Crystal & Space group & Case & experiment & Functional & Calculated E_gap [eV] \\
\hline
Pd₃Te₄ & Fd3̄m & spin-restricted & Pd1.5Te2 (alloy): band gap 0 eV (a metal, no gap) & DFT-r2SCAN & 0.00 \\